HSE06 on r²SCAN geometries predicts that a Ga atom (bonded to 4 O; 3.78 Å from the defect) at interstitial H (charge +1; as a hydroxyl; nearest metals Zn at 2.4 Å, Ga at 2.6 Å, In at 2.7 Å, Ga at 2.9 Å and Ga at 3.3 Å) in amorphous In-Ga-Zn oxide (In:Ga:Zn = 1:4:1) (remark: such values missed their lab check; a learned potential made the glass) has a quadrupole coupling C_Q of ⁷¹Ga of 23.3 MHz.
DD-PBE0 gives Cl_O in amorphous In-Ga-Zn-O (In:Ga:Zn = 1:1:2) (O site with d(O–Zn) = 1.97 Å and d(O–In) = 2.12, 2.17, 2.30 Å in the defect-free cell) (remark: a learned potential made the glass; not checked against measurements; one site in one model; includes a lasting rearrangement of the glass) a Fermi level, counted upwards from the conduction band minimum, at which the ion takes two electrons and parts into a neutral O vacancy and a distant ion (charge +1) of -0.21 eV.
r2SCAN predicts that the vacancy–Zn complex (V(N)–Zn(Ga)) in hexagonal GaN (net charge 0 e) (remark: the vacancy's electrons may be shared out unevenly) has a Bader charge of Ga (mean over 3 atoms 2.4 Å from the defect's centre) of 1.21 e, a Bader charge of N (mean over 3 atoms 2.5 Å from the defect's centre) of -1.59 e, a Bader charge of N (mean over 5 atoms 3.3 Å from the defect's centre) of -1.60 e, a Bader charge of Ga (mean over 3 atoms 4.0 Å from the defect's centre) of 1.61 e and a Bader charge of N (one atom 4.1 Å from the defect's centre) of -1.61 e.
HSE06 predicts that Sc on Hf's site next to interstitial H in monoclinic HfO2 [P21/c] (in its lowest form at each charge) (remark: the pair may not be bound; not checked against measurements) has a transition level above valence band (0/-2) of 4.37 eV, a pressure coefficient of the transition level's height above the valence band (0/-2) of 14 meV/GPa and a pressure coefficient of the transition level's depth below the conduction band (0/-2) of -13 meV/GPa.
HSE06 predicts that Ti on Si's site near the interface of SiO2 on the polar faces of 4H-SiC (1.3 Å into the 4H-SiC from interface 2, the C face, (000-1), of 4H-SiC against SiO2, at a site bonded to 4 C) (remark: one site in one model; includes a wider rearrangement of the stack) has an effective correlation energy U (charge +1) of 1.24 eV.
r²SCAN + transition-state theory with a kT/h prefactor predicts that an intact Al–O bond close to the Al2O3/GaN(0001) interface (1.1 Å into the amorphous Al2O3 from interface 2, the N face, (000-1), of GaN against Al2O3, total charge 0, reaction: among the atoms of Al-O + HF, a step that breaks Al-O and O-H and forms Al-O and O-H) (remark: one path at one site in one model; a more direct path may be much lower; more than one step, with one saddle converged; not checked against measurements) has a log10 of the zero-point-corrected forward rate per second (at 125 °C) of -16.2, a log10 of the zero-point-corrected forward rate per second (at 400 °C) of -4.1, a log10 of the zero-point-corrected reverse rate per second (at 125 °C) of -11.4 and a log10 of the zero-point-corrected reverse rate per second (at 400 °C) of -1.3.
ωB97M-V//r²SCAN+rVV10 predicts that the reaction Ti* + NH3(g) → Ti(NH3)* at a top Ti atom (originally bonded to 4 O and 2 F) on fluorinated anatase TiO2(101) at 10.3 F/nm² (A = 1.16 nm² per surface cell) (remark: not checked against measurements) has a reaction energy of the ligand's uptake of -0.70 eV.
HISS gives interstitial O in amorphous InGaZnO4 (cooled at 270 K/ps) (at a site where it rests at charge 0 as a peroxide ion, with O bonded to Ga at 1.84 Å, Zn at 2.01 Å, and O bonded to In at 2.13 Å) (remark: a learned potential made the glass; not checked against measurements, and a related check on crystals missed; a single hole may be bound too weakly; one site in one model; a lower form of another sort isn't counted) an effective correlation energy U of -0.69 eV.
r²SCAN+rVV10 gives an F atom (in F5W; bonded to W; accepting an H bond from O; one of 5 alike) of the adsorbed product of the step O-H* + WF6 → O-WF5* + HF on OH/H-terminated Si0.5Ge0.5(100) (OH on Si and H on Ge of each dimer, alternating sides along the row) (adsorbed at a surface density of 0.82 × 10¹⁴ per cm²) (remark: one random arrangement of the alloy; the product may have lower forms) a bond length F-W of 1.89 Å, a hydrogen-bond length from H to its acceptor (accepted from O) of 2.17 Å and a height above the adsorbate-free surface's top heavy atom of 0.1 Å.
r2SCAN gives the vacancy–O complex (V(W)–O(Se)) in 2H-WSe2 (2H polytype, at the measured lattice, charge -1, Cs symmetry, local vibrational mode: the 4th highest of 4, mostly of atoms other than the defect's O, in a phonon gap) (remark: the ground state's spin is unsure) a share of the mode's kinetic energy (on a W 1.95 Å from the defect's O) of 0.23, a share of the mode's kinetic energy (on a W 1.96 Å from the defect's O) of 0.22, a share of the mode's kinetic energy (on a nearby Se, the higher in share of 2 such) of 0.10 and a share of the mode's kinetic energy (on a nearby Se, the lower in share of 2 such) of 0.08.
ωB97X-D3(BJ) gives the first-order saddle point on the gas-phase protolysis pathway from SiHCl(CH3)2 + HCl to SiHCl2CH3 + CH4 (via the spin-singlet route) a H-C distance (forming bond) of 1.25 Å and a H-C Mayer bond order (forming bond) of 0.51.
rev-vdW-DF2 predicts that CHCHCCHCH(ads) on Rh(100) has a shortest bond from adsorbate C to surface Rh of 2.02 Å, a C-H bond length within the adsorbate of 1.10 Å and a longest C-C bond length within the adsorbate of 1.44 Å.
PBEsol on rescaled r²SCAN geometries predicts that a freestanding 1.05-nm-thick (001)-oriented thin film of Ni2Si [#62] (18 atomic planes, both surfaces ending in Ni 0.64 Å above the adjacent Si plane as cut) has a density of states at the Fermi level of 0.466 states/(eV atom).
optB88-vdW//rev-vdW-DF2 predicts that HCOOH* → HCOO* + H* on ethylbenzene-precovered Ru(10-15) (1.8 molecules/nm²) (1.69 nm² cell, PhEt: ethylbenzene) (remark: the same calculation in rev-vdW-DF2 missed its lab check on clean surfaces' barriers; the clean surface's cell may differ in width) has an energy of the transition state less that on the clean surface, both relative to the gas of 0.17 eV.
r²SCAN ΔSCF on r²SCAN+rVV10 geometries predicts that a C atom (bonded to 2 C and F, and to W of the surface; one of 2 alike) of intact adsorbed hexafluorobutadiene on pristine W(110) (adsorbed at a surface density of 0.88 × 10¹⁴ per cm²) (remark: its lab check passed, but had no case like this; at best metastable, as a reacted form is lower) has a core-level C 1s binding energy (from the Fermi level, calibrated to one measured line) of 285.89 eV.
r²SCAN on r²SCAN+rVV10 geometries gives a surface Zr atom (bonded to 6 O, and to Co of the adsorbate; 1.1 Å below the adsorbate-free surface's top heavy atom) beside intact adsorbed CoCp(CO)2 on clean (-111) face of ZrO2 in the monoclinic phase (adsorbed at a surface density of 0.75 × 10¹⁴ per cm²) a Bader charge of Zr (ground state) of 2.62 e.